Calculated properties

Substitutional Gd on the C site (GdC) in 4H-SiC (polytype 4H, site C(k), defect charge +2, unpaired electrons: 1, Gd off-site after relaxation) was studied in DFT-PBEsol (remark: from a small supercell, whose images affect the defect strongly; rough, as its distortion may be an artifact of one k-point), where its on-site force constant of Gd along the softest direction equals 8.5 eV/Å², its on-site force constant of Gd along the intermediate principal axis equals 19.6 eV/Å² and its largest eigenvalue of the on-site force-constant matrix of Gd equals 37.8 eV/Å².